Calculations on intact adsorbed OH on Si(100)-(2×1):H with H–Si–Si–H dimers (surface coverage 0.85 nm⁻²) with r2SCAN on r2SCAN+rVV10 geometries (remark: a bond of the surface opens) yield a ΔE_vac (adsorbate-covered minus adsorbate-free surface) of -0.18 eV.